| Crystal | Symmetry | System | Functional | Remark | Result | measured |
|---|---|---|---|---|---|---|
| beta-GaS | P63/mmc | sheet, 1 layer | revPBE+D3(BJ) | doubtful: the cell isn't fully relaxed | cleaving energy 0.52 J m⁻² | - |
| tantalum silicide TaSi₂ | - | thin film exposing the (0001) face, ≈9-Å-thick layer | PBE | - | electronic density of states near the Fermi level (within about 0.2 eV) 0.727 states/eV per atom | - |
| CdHgZn₂Se₂S₂ | Pm, monoclinic | - | revTPSS | doubtful: it includes the strain energy of another functional's geometry | formation energy -0.46 eV/atom | - |
| Ta-Fe compound Ta₃Fe | Fm3̄m, cubic | - | r2SCAN | doubtful | ΔE_mix vs. Im3̄m Ta and Im3̄m Fe 150.4 meV per atom | - |
| Cd-Al compound Cd₂Al₅ | I4/mmm, tetragonal | (100) facet, 7.4 Å slab | PBEsol | - | vacuum work function 4.04 eV | - |
| Ga₄Al₂AsP₅ | P1, triclinic | - | MACE-MPA-0 (machine-learned potential) | - | VRH shear modulus G 41.94 GPa; aggregate Young's modulus Y (VRH) 108.0 GPa; maximum phonon frequency at Γ (simulation cell) 403.1 cm^-1; Ga₂AlP₃–Ga₂AlAs₃ mixing energy (Cc endmembers as reference) -1.213 meV per atom; ν (Hill average) 0.287; Vickers hardness HV from an empirical formula 6.333 GPa | - |
| wurtzite GaAs | P63mc | (11-20) surface, 4.0 Å film | HSE06 | - | calculated band gap 2.48 eV | bulk GaAs (sphalerite, F-43m): band gap 1.43 eV (at Γ) |
| strontium vanadium ruthenium oxide Sr₃VRuO₇ | I4mm, tetragonal | neutral vanadium self-interstitial, 24-atom cell, chemical potentials of the pure elements | vdW-DF-C09 | doubtful: it includes the strain energy of another functional's geometry | formation energy E_f 3.97 eV | - |
| titanium tantalum niobium carbide TiTa₂NbC₄ | R3m, rhombohedral | - | PBE | - | unit-cell parameter a 3.146 Å; c-axis lattice parameter 30.76 Å | - |
| bismuth chromium oxide BiCrO₃ | R32, rhombohedral | - | PBEsol | - | unit-cell parameter a 5.607 Å; c-axis lattice parameter 13.93 Å; ρ_calc 8.117 g/cc; average nearest-neighbor distance ⟨dNN⟩ 2.068 Å; average bond length from Cr to its 6 closest atoms 2.026 Å | BiCrO3 (perovskite, C2/c): density 8.715 g/cm³ (from unit-cell volume) |
| gallium aluminum arsenide Ga₄AlAs₅ | I4̄, tetragonal | - | PBE | - | me* 0.04 m_e | - |
| lead tin oxide Pb₂SnO₃ | P2₁/m, monoclinic | - | rev-vdW-DF2 | - | unit-cell parameter a 4.996 Å; b-axis length 3.974 Å; c-axis lattice parameter 11.88 Å | - |
| bcc Li | - | neutral Li self-interstitial (Liᵢ), 54-atom simulation cell | PBE | - | maximum displacement of a host atom from its unrelaxed position 1.215 Å | - |
| Pb₆S₃SeTe₂ | P2/m, monoclinic | - | r2SCAN | doubtful: it includes the strain energy of another functional's geometry | formation energy -0.59 eV/atom | - |
| HfSnS₂Se₂ | - | Sb-for-Sn substitution (Sb_Sn) in a sheet, Sb doping level: 16.7% | PBEsol | doubtful | electronic density of states near the Fermi level (within about 0.4 eV) 0.150 states/eV per atom | - |
| Hg2Zn4S5Se | Cm | neutral Zn vacancy (site 1 of 4), 36-atom cell, from the pure elements | PBEsol | - | formation energy E_f 2.82 eV | - |